Simulation summary

r2SCAN on r2SCAN+rVV10 geometries predicts that a Mo atom (bonded to 4 N, and to 3 Ru of the surface) of intact adsorbed Mo(NMe2)4 on pristine Ru(0001) (coverage 0.99 per nm²) has a Mo Bader charge (ground state) of 1.62 e, a Mo Bader charge (core-hole state, incl. hole charge) of 1.16 e and an adsorbate Bader electron gain in the core-hole state (overstates charge transfer) of 1.22.